Simulation summary

DFT-r2SCAN predicts that HfO8Si2Ti (space group C222, orthorhombic) (under uniaxial strain of -1.5% in the [010] direction) has a cell parameter a of 5.191 angstrom, a cell length b of 9.395 angstrom, a cell length c of 5.197 angstrom, a ρ_calc of 5.379 g/cc, an average nearest-neighbour interatomic distance of 1.807 angstrom and a shortest Hf–neighbor distance in the first coordination shell of 1.995 angstrom.
DFT-r2SCAN predicts that the Ni-Ag-Zn compound NiAgZn5 (space group P4/mmm, tetragonal) has a cell parameter a of 4.164 angstrom, a cell length c of 5.934 angstrom, a ρ_calc of 7.963 g/cc and an average nearest-neighbour interatomic distance of 2.508 angstrom.
DFT-r2SCAN gives CsZnSbCl6 (space group P312) a cell parameter a of 6.688 angstrom, a cell length c of 7.833 angstrom, a ρ_calc of 2.915 g/cc, an average nearest-neighbour interatomic distance of 2.611 angstrom and a mean interatomic distance between chlorine and its 2 nearest neighbouring atoms of 2.572 angstrom.
DFT-r2SCAN predicts that BaMgZrSe4 (barium magnesium zirconium selenide) (space group P4/nbm, tetragonal) ((001) biaxial strain, ε = +1.6%) has a cell parameter a of 8.412 angstrom, a cell length c of 6.625 angstrom, a ρ_calc of 4.029 g/cc, an average nearest-neighbour interatomic distance of 2.687 angstrom, a shortest Mg–neighbor distance in the first coordination shell of 2.625 angstrom and a longest center-to-vertex distance in the Mg coordination polyhedron of 2.625 angstrom.
DFT-r2SCAN predicts that GaSe2 (gallium selenide) (space group P1, triclinic) has a cell parameter a of 3.883 angstrom, a cell length c of 7.100 angstrom, a ρ_calc of 4.827 g/cc, an average nearest-neighbour interatomic distance of 2.380 angstrom and a mean interatomic distance between selenium and its 2 nearest neighbouring atoms of 2.413 angstrom.
DFT-r2SCAN predicts that NaAgF2 (space group P63/mmc) has a cell parameter a of 3.234 angstrom, a cell length c of 11.66 angstrom, a ρ_calc of 5.310 g/cc and an average nearest-neighbour interatomic distance of 2.321 angstrom.
r2SCAN+rVV10 gives CoPtSe4 (space group P2/m) (+3% uniaxial strain along [010]) a cell parameter a of 4.976 angstrom, a cell length b of 3.730 angstrom, a cell length c of 6.236 angstrom, a ρ_calc of 8.177 g/cc, an average nearest-neighbour interatomic distance of 2.403 angstrom and a shortest Co–neighbor distance in the first coordination shell of 2.368 angstrom.
DFT-r2SCAN predicts that the Ta-Tl compound Ta3Tl (space group P4/mmm, tetragonal) (at p = 3 GPa) has a cell parameter a of 3.433 angstrom, a cell length c of 6.319 angstrom, a ρ_calc of 16.66 g/cc, an average nearest-neighbour interatomic distance of 2.864 angstrom, a shortest Tl–neighbor distance in the first coordination shell of 2.966 angstrom and a longest center-to-vertex distance in the Tl coordination polyhedron of 3.433 angstrom.
DFT-r2SCAN predicts that AgHg2InS4 (silver mercury indium sulfide) (space group I-42m, tetragonal) has a cell parameter a of 5.911 angstrom, a cell length c of 11.59 angstrom, a ρ_calc of 6.166 g/cc, an average nearest-neighbour interatomic distance of 2.513 angstrom and a mean interatomic distance between sulfur and its 4 nearest neighbouring atoms of 2.544 angstrom.
r2SCAN+D3(BJ) gives O2Te (space group Aea2, orthorhombic) (remark: doubtful) a cell parameter a of 6.046 angstrom, a cell length b of 5.676 angstrom and a cell length c of 4.991 angstrom.
DFT-r2SCAN predicts that the Pd-Au compound PdAu2 (space group C2/m, monoclinic) has a cell parameter a of 8.908 angstrom, a cell length b of 4.079 angstrom, a cell length c of 5.726 angstrom, a ρ_calc of 16.68 g/cc, an average nearest-neighbour interatomic distance of 2.831 angstrom and a β angle of the conventional unit cell of 106.7 deg.
DFT-r2SCAN gives B1 OZn (under uniaxial strain of -1.5% in the [111] direction) a cell parameter a of 4.259 angstrom, a ρ_calc of 6.999 g/cc, an average nearest-neighbour interatomic distance of 2.129 angstrom, a shortest O–neighbor distance in the first coordination shell of 2.129 angstrom, a longest center-to-vertex distance in the O coordination polyhedron of 2.129 angstrom and an average transverse strain of 0.442 %. Measurements on OZn (rocksalt, Fm-3m) find a = 4.275 Å (high-pressure phase, X-ray diffraction). Measurements on unstrained OZn (rock salt, Fm-3m) find a density of 6.91 g/cm³.
DFT-r2SCAN predicts that Al4As3GaP2 (space group I-4m2, tetragonal) (under uniaxial strain of +1.5% in the [110] direction) has a cell parameter a of 3.975 angstrom, a cell length c of 27.84 angstrom, a ρ_calc of 3.507 g/cc, an average nearest-neighbour interatomic distance of 2.420 angstrom, a shortest Ga–neighbor distance in the first coordination shell of 2.395 angstrom and a longest center-to-vertex distance in the Ga coordination polyhedron of 2.395 angstrom.
rev-vdW-DF2 predicts that Ge2SeTe (space group R3m) (+3% biaxial strain in the (0001) plane) has a cell parameter a of 4.105 angstrom, a cell length c of 22.69 angstrom, a ρ_calc of 5.293 g/cc, an average nearest-neighbour interatomic distance of 2.754 angstrom, a shortest Te–neighbor distance in the first coordination shell of 2.829 angstrom and a longest center-to-vertex distance in the Te coordination polyhedron of 2.829 angstrom.
DFT-r2SCAN gives MgCaO2 (magnesium calcium oxide) (space group R3m, rhombohedral) (at p = 4 GPa) a cell parameter a of 3.391 angstrom, a cell length c of 17.06 angstrom, a ρ_calc of 2.827 g/cc, an average nearest-neighbour interatomic distance of 2.017 angstrom and an average of the 4 shortest interatomic distances from the Ca site of 2.174 angstrom.
DFT-HSE06 gives Pb2Cd2S3Se (space group R-3m) a cell parameter a of 4.063 angstrom, a cell length c of 40.07 angstrom, a ρ_calc of 7.083 g/cc, an average nearest-neighbour interatomic distance of 2.848 angstrom, a shortest S–neighbor distance in the first coordination shell of 2.766 angstrom and a longest center-to-vertex distance in the S coordination polyhedron of 2.954 angstrom.
DFT-r2SCAN gives S2SeTe2Zn5 (space group I-4m2, tetragonal) a cell parameter a of 4.075 angstrom, a cell length c of 28.41 angstrom, a ρ_calc of 5.105 g/cc and an average nearest-neighbour interatomic distance of 2.458 angstrom.
DFT-r2SCAN gives Ta2Si (tantalum silicide) (space group I4/mcm, tetragonal) a cell parameter a of 6.172 angstrom, a cell length c of 5.044 angstrom, a ρ_calc of 13.48 g/cc and an average nearest-neighbour interatomic distance of 2.595 angstrom. Measurements on it find a = 6.157, c = 5.039 Å (Al2Cu type, tetragonal) and a density of 13.5 g/cm³ (C16, calculated from lattice constants).
DFT-HSE06 gives Cu2S2Se2SiZn (space group C2, monoclinic) a cell parameter a of 12.11 angstrom, a cell length b of 5.389 angstrom, a cell length c of 5.397 angstrom, a ρ_calc of 4.637 g/cc, an average nearest-neighbour interatomic distance of 2.254 angstrom and a β angle of the conventional unit cell of 115.9 deg.
r2SCAN+D3(BJ) predicts that Bi6S2Se2Te5 (space group C2/m, monoclinic) has a cell parameter a of 22.03 angstrom, a cell length b of 4.248 angstrom, a cell length c of 10.67 angstrom, a ρ_calc of 7.259 g/cc, an average nearest-neighbour interatomic distance of 2.925 angstrom and a β angle of the conventional unit cell of 104.5 deg.
DFT-r2SCAN predicts that NH4At (space group Imm2) (-1% biaxial strain in the (001) plane) has a cell parameter a of 5.336 angstrom, a cell length b of 7.352 angstrom, a ρ_calc of 3.699 g/cc, an average nearest-neighbour interatomic distance of 1.298 angstrom, a shortest At–neighbor distance in the first coordination shell of 2.652 angstrom and a longest center-to-vertex distance in the At coordination polyhedron of 2.872 angstrom.
DFT-r2SCAN predicts that BaV2PdO8 (space group P-3) (+1% biaxial strain in the (11-20) plane) has a cell parameter a of 5.179 angstrom, a cell length c of 7.489 angstrom, a ρ_calc of 4.557 g/cc, an average nearest-neighbour interatomic distance of 1.829 angstrom, a shortest V–neighbor distance in the first coordination shell of 1.657 angstrom and a longest center-to-vertex distance in the V coordination polyhedron of 1.735 angstrom.
DFT-r2SCAN gives AlCo2NiPtSi (space group I2_12_12_1, orthorhombic) ((100) biaxial strain, ε = -1%) a cell parameter a of 5.463 angstrom, a cell length b of 5.421 angstrom, a cell length c of 10.70 angstrom, a ρ_calc of 8.941 g/cc, an average nearest-neighbour interatomic distance of 2.306 angstrom and a shortest Al–neighbor distance in the first coordination shell of 2.333 angstrom.
DFT-HSE06 gives RbK2I3 (rubidium potassium iodide) (space group P-3m1, trigonal) a cell parameter a of 5.123 angstrom, a cell length c of 12.56 angstrom, a ρ_calc of 3.166 g/cc and an average nearest-neighbour interatomic distance of 3.606 angstrom.
DFT-HSE06 predicts that CdHgS3SeZn2 (space group Pm, monoclinic) has a cell parameter a of 6.648 angstrom, a cell length b of 4.012 angstrom, a cell length c of 7.042 angstrom, a ρ_calc of 5.473 g/cc, an average nearest-neighbour interatomic distance of 2.423 angstrom and a β angle of the conventional unit cell of 90.28 deg.
DFT-r2SCAN predicts that AtCl2Li3 (space group Imm2, orthorhombic) has a cell parameter a of 4.225 angstrom, a cell length b of 12.66 angstrom, a cell length c of 5.597 angstrom, a ρ_calc of 3.347 g/cc and an average nearest-neighbour interatomic distance of 2.453 angstrom.
DFT-r2SCAN gives NbTi3C4 (niobium titanium carbide) (space group Pmmm, orthorhombic) a cell parameter a of 3.094 angstrom, a cell length b of 4.365 angstrom, a cell length c of 6.179 angstrom, a ρ_calc of 5.662 g/cc and an average nearest-neighbour interatomic distance of 2.172 angstrom.
DFT-PBEsol predicts that C3Ge2Si5 (space group Imm2, orthorhombic) has a cell parameter a of 3.108 angstrom, a cell length b of 18.45 angstrom, a cell length c of 4.636 angstrom, a ρ_calc of 4.019 g/cc, an average nearest-neighbour interatomic distance of 1.997 angstrom and a mean interatomic distance between germanium and its 4 nearest neighbouring atoms of 2.411 angstrom.
DFT-r2SCAN gives Na2TaBiO6 (sodium tantalum bismuth oxide) (space group R3, rhombohedral) (at p = 8 GPa) a cell parameter a of 5.485 angstrom, a cell length c of 13.54 angstrom, a ρ_calc of 7.510 g/cc, an average nearest-neighbour interatomic distance of 2.025 angstrom, a shortest O–neighbor distance in the first coordination shell of 1.945 angstrom and a longest center-to-vertex distance in the O coordination polyhedron of 2.254 angstrom.
r2SCAN+D3(BJ) predicts that GaCl2Br (space group C2/m) (at 3 GPa) has a cell parameter a of 11.27 angstrom, a cell length b of 6.511 angstrom, a cell length c of 6.769 angstrom, a ρ_calc of 3.583 g/cc, an average nearest-neighbour interatomic distance of 2.186 angstrom and a shortest Br–neighbor distance in the first coordination shell of 2.256 angstrom.
DFT-r2SCAN gives Hf2Si (space group I4/mcm) a cell parameter a of 6.559 angstrom, a cell length c of 5.168 angstrom, a ρ_calc of 11.50 g/cc and an average nearest-neighbour interatomic distance of 2.723 angstrom. Measurements on it find a = 6.48, c = 5.21 Å (tetragonal) and a density of 11.7 g/cm³ (tetragonal, calculated from lattice constants).
DFT-r2SCAN gives SnSiGe2 (space group P3m1) (+3% uniaxial strain along [1-100]) a cell parameter a of 4.217 angstrom, a cell length c of 20.15 angstrom, a ρ_calc of 4.780 g/cc, an average nearest-neighbour interatomic distance of 2.480 angstrom, a shortest Sn–neighbor distance in the first coordination shell of 2.590 angstrom and a longest center-to-vertex distance in the Sn coordination polyhedron of 2.658 angstrom.